First-principles data

Task: estimate the DFT (LDA) result for Si4C3Ge (space group P-43m) ((001) in-plane biaxial strain of +1.5%).
Answer: atomic volume 12.5 Å³/atom

Task: estimate the PET-OMAD-S (machine-learned potential) result for Ti2Cr (space group Cmcm).
Answer: atomic volume 14.5 Å³/atom

Q: What does DFT (LDA) give for Ca3SeTe2 (space group Immm)?
A: The atomic volume is 28.1 Å³/atom.

Q: What does hybrid DFT (HSE06) give for Ba3AlO4F (space group I4/mcm)?
A: The atomic volume is 16.7 Å³/atom.